Simulation summary

compound  symmetry  case  functional  remark  result
amorphous In-Ga-Zn oxide (In:Ga:Zn = 2:1:3)  -  Zn atom (bonded to 4 O; 2.98 Å from the defect) at interstitial H (charge -1; as a hydroxyl; nearest metals Zn at 2.5 Å, Ga at 2.7 Å, Zn at 2.7 Å, In at 2.9 Å and In at 2.9 Å)  HSE06 on r2SCAN geometries  such values missed their lab check; a learned potential made the glass; it may ionize in a larger cell; metals trap two of the electrons, and in HSE06 such forms are almost never as stable as charge +1; includes a lasting rearrangement of the glass  ⁶⁷Zn quadrupole coupling constant (C_Q) 33.8 MHz
Si0.5Ge0.5(100)-(2×1), with one Cl on each dimer atom  -  etch step Cl2(g) → 2 Cl (together on the site's own Si), with the surface's Ge-Si (the named bond) and Si-Cl parted, and Ge-Cl formed (the first reaction of Cl2 near the Si-Ge back bond of (*Ge)(*Si)SiCl2; once the site has reacted with 1 Cl2), 1.22 nm² cell  rev-vdW-DF2//r2SCAN+rVV10  not checked against measurements; includes the strain of a crowded layer; one random arrangement of the alloy  binding energy of the reactant on the surface before reaction (negative if bound) -0.19 eV; reaction energy relative to the separated reactants -1.90 eV
Al3InAs4  P-43m, no. 215  Pd interstitial defect, alloy with ordered site occupancies  r2SCAN  -  net atomic charge of Pd from Bader analysis, defect charge state +1 -0.42 e; net atomic charge of Pd from Bader analysis, defect charge state 0 -0.44 e
interstitial H in a TaN(001)/a-SiO2/TaN(001) stack with an excess of 4.0 O per nm²  -  3.2 Å into the electrode, measured from interface 1, 8.0×10¹³/cm²  LAK  one site in one model; not checked against measurements  defect formation energy for electrons exchanged with the electrode Fermi level, with respect to H2 molecules 1.23 eV